Calculated properties

Calculations on an In atom (bonded to 5 O; 3.63 Å from the defect) at interstitial H (charge -1; as H on metal; nearest metals Ga at 1.6 Å, In at 2.5 Å, In at 2.8 Å, In at 3.1 Å and Ga at 3.2 Å) in InGaZnO4 (amorphous) with LAK on r2SCAN geometries (remark: such values missed their lab check, which had only other elements; a learned potential made the glass; usually not the lowest form at this charge) yield a ¹¹⁵In NQCC (C_Q) of -98 MHz.